DFT results

Al₈Si₁₅As₉ in P4̄m2, no. 115
functional: DFT-r2SCAN
mass density: 3.16 g/cm^3
decomposition energy (negative if stable): 38 meV atom⁻¹
crystal binding energy relative to isolated atoms: 4.18 eV atom⁻¹
electronic density of states at the Fermi level N(E_F): 0.10 per eV per atom

LaPo in Fm-3m
functional: DFT-r2SCAN
volume per atom: 37 A^3/atom

Ni11Ge2O16 in P-1
functional: r²SCAN+U
bulk modulus K: 196 GPa

ordered Cs₀.₇₅Rb₁.₂₅SHI in P4, no. 75
functional: r²SCAN+rVV10
mass density: 3.84 g/cm^3
decomposition energy (negative if stable): 31 meV atom⁻¹
crystal binding energy relative to isolated atoms: 2.94 eV atom⁻¹

2H-MoTe2 in P63/mmc
functional: r²SCAN+D4
shear elastic modulus: 28 GPa
modulus of elasticity in tension: 67 GPa

CrCs₂H₅ in P4/mmm, no. 123
functional: DFT-HSE06
theoretical band gap: 3.5 eV

La2MgBi in Fm-3m, (211) surface
functional: DFT-r2SCAN
work function φ: 2.9 eV

AcH2 in Fm-3m
functional: DFT-r2SCAN
mass density: 7.35 g/cm^3
decomposition energy (negative if stable): -13 meV atom⁻¹
crystal binding energy relative to isolated atoms: 3.42 eV atom⁻¹
electronic density of states at the Fermi level N(E_F): 0.29 per eV per atom
observed: density 8.35 g/cm³ (298 K)